First-principles data

* Cd3ZnTe2S2 (Pmm2): DFT-r2SCAN average volume per atom 28.3 Å³ per atom